Calculated properties

formula	symmetry	method	total magnetic moment per atom [μB per atom]
orthorhombic Sc2GeP	Cmcm, No. 63	HSE06 hybrid DFT	0.00